Crystal & Symmetry & Theory & a-axis plasma frequency [eV] & b-axis plasma frequency [eV] & Plasma frequency along the c axis [eV] & Maximum plasma frequency over all directions [eV] \\
\hline
CaIn$_4$ & No. 12 & r2SCAN+rVV10 & 2.90 & 3.95 & 3.61 & 3.95 \\